DFT results

Formula	Functional	Remark	Barrier height from the adsorbed reactant to the transition state [eV]
the reaction PO* → O* + P* on Ir(211)	rev-vdW-DF2	this method missed its lab check	0.74